{"compound": "TaNbMn4", "space_group": "F-43m", "system": "point defect V_Nb⁰, 24-atom simulation cell", "method": "PBEsol", "remark": "doubtful", "total magnetic moment per cell [μ_B]": 0.008}
{"compound": "chromium trifluoride", "space_group": "R-3c", "system": "point defect V_F⁰, 32-atom simulation cell", "method": "PBEsol", "mean radial shift ⟨Δr⟩ of the defect's first neighbours (negative if inward) [Å]": 0.000, "maximum atomic displacement in the host lattice [Å]": 0.071}
{"compound": "(010)-oriented W2MoGeSi5 surface", "space_group": "Cm", "system": "4.5 Å slab", "method": "r2SCAN", "vacuum work function [eV]": 4.5}
{"compound": "(010)-oriented Nb2AsP surface", "space_group": "Imm2", "system": "5.1 Å slab", "method": "MACE-MPA-0 (machine-learned potential)", "surface energy per unit area [J/m2]": 2.2}
{"compound": "(10-10)-oriented hexagonal gallium(III) nitride surface", "system": "11.2 Å slab", "method": "MACE-MPA-0 (machine-learned potential)", "surface energy per unit area [J/m2]": 1.5}
{"compound": "GaAlP2", "space_group": "R3m", "system": "point defect Ge_P (next to 1 Al and 3 Ga), biaxial ε_∥ = +4.5% in (0001) ({111} in cubic indices), 1/14 substitution", "method": "PBEsol", "remark": "doubtful: the moment doesn't fit the electron count, so bands are partly filled on this k-mesh", "total magnetic moment per cell [μ_B]": 0.764, "maximum atom-resolved spin moment [μ_B]": 0.124}
{"compound": "(11-20)-oriented iron palladium surface", "space_group": "R-3m", "system": "6.8 Å slab", "method": "MACE-MPA-0 (machine-learned potential)", "surface energy per unit area [J/m2]": 1.7}
{"compound": "BaSrZr2O6", "space_group": "I-42m", "method": "MACE-MPA-0+D3(BJ) (machine-learned potential)", "wavenumber of the lowest-lying optical phonon at the Brillouin zone centre (negative if imaginary) [1/cm]": -59.76}
{"compound": "(001)-oriented theta-aluminum oxide surface", "system": "11.0 Å slab", "measured": "bulk Al2O3 (α, R-3c): band gap 8.7 eV (single crystal)", "method": "HSE06@PBE", "computed lowest direct bandgap [eV]": 4.522}
{"compound": "Au2InSnBi2", "space_group": "R3m", "method": "PBEsol", "remark": "doubtful", "density of states within about 0.2 eV of the Fermi energy [states/eV per atom]": 0.458}
{"compound": "BiSbSeTe2", "space_group": "C2/m", "system": "2D slab, 2-layer stack", "method": "PBE+D3(BJ)", "cleavage energy E_cl [J/m2]": 0.4}
{"compound": "La3Pb7", "space_group": "Cmmm", "method": "PBE+rVV10L", "remark": "doubtful: it includes the strain energy of another functional's geometry", "formation energy [eV per atom]": -0.5}
{"compound": "(010)-oriented Al5P2As2Sb surface", "space_group": "Imm2", "system": "8.1 Å slab", "method": "r2SCAN", "computed band gap E_g [eV]": 0.9}
{"compound": "In2Te5", "space_group": "Cmc21", "system": "sheet, 1 layer", "method": "PBE+D3(BJ)", "ionization potential [eV]": 5.0}
{"compound": "WMoS2Se2", "space_group": "P3m1", "method": "PBE+D3(BJ)", "a-axis length [Å]": 3.210, "c lattice constant [Å]": 24.85}
{"compound": "vanadium disilicide", "system": "(001)-oriented film, ~10 Å thick, outermost V replaced by Ta", "method": "LDA", "vacuum work function [eV]": 4.1}